Calculated properties

1. otherwise H-covered Si(001)-2×1, reaction GeH2* → Ge* + H2(g) (elimination from an adsorbed fragment; the group's H leaves with one of its own H atoms) bridging neighbouring atoms of two dimers in one row (Si and Si), 2.36 nm² cell: transition-state theory on ωB97M-V//r²SCAN+rVV10 with a CCSD(T) cluster correction (remark: not checked against measurements) log10 of the rate constant of crossing the barrier in s⁻¹ (400 °C) 0.9, log10 of the rate constant of crossing the barrier in s⁻¹ (600 °C) 3.9, log10 of the rate constant of crossing the barrier in s⁻¹ (800 °C) 5.8, log10 of the rate constant of crossing the barrier in s⁻¹ (1000 °C) 7.1
2. adsorbed W(CO)5 on W(110): rev-vdW-DF2 net Bader charge on the adsorbate -3.21 e, work function change on adsorption (one adsorbate per 1.78 nm²) 0.25 eV, highest harmonic wavenumber of the adsorbate 2019 cm-1
3. aqueous conversion of [MnF3(H2O)3] (octahedral, quintet) to [MnF3(H2O)2] (square pyramidal, quintet), reaction balanced with liquid water: r²SCAN-D4/SMD//B3LYP-D4 with no outer waters (remark: not checked against measurements) standard Gibbs energy change at 25 °C 9.3 kJ/mol
4. a-SiO2 with an OH site density of 4.1 sites/nm², reaction CF3C2H4SH → C3H4F3S* + H* (by S-H scission, opening one of the surface's Si-O bonds), 1.45 nm² of surface per supercell: HSE06-D3(BJ)//r²SCAN+rVV10 (remark: r2SCAN+rVV10 missed its lab check on barriers; a lower path may exist; one patch of a glass that a learned potential made; the slab has a lower form) activation barrier (from the adsorbed state) 1.53 eV, transition-state energy (relative to the separated reactants) 0.77 eV
5. gas-phase ion-pair formation e⁻ + TiCp2Me → TiCpMe⁺ + Cp⁻ + e⁻: ωB97M-V//ωB97X-D3(BJ) (remark: not checked against measurements) thermochemical threshold energy at 0 K 8.33 eV
6. interstitial H in non-crystalline In-Ga oxide of metal ratio In:Ga = 2:1, 32 electron-trapping sites sampled, Fermi level at the CBM: HISS (remark: a learned potential made the glass) share of sites whose stable charge is +1 97 %, share of sites whose stable charge is -1 3 %
7. non-crystalline In–Ga–Zn oxide with [In]:[Ga]:[Zn] = 2:1:1, O atom (bonded to 1 Ga and 2 Zn; to 1 Ga and 3 Zn without the defect; 2.74 Å from the defect) at an O vacancy (charge 0; the missing O was bonded to 1 Ga and 2 Zn; nearest metals Ga at 1.6 Å, Zn at 1.6 Å, Zn at 2.8 Å, Zn at 3.0 Å and Zn at 3.3 Å): HSE06 on r²SCAN geometries (remark: such values missed their lab check; a learned potential made the glass) quadrupole coupling C_Q of ¹⁷O 4.62 MHz
8. monoclinic (P21/c) HfO2 with Er on 6.25% of the cation sites and compensating vacancies on 1.56% of the O sites, stress-free, one quasi-random Hf30Er2O63 cell: HSE06 on r²SCAN+rVV10 geometries (remark: not checked against measurements; 4f levels left out) computed band gap (counting any defect levels) 5.33 eV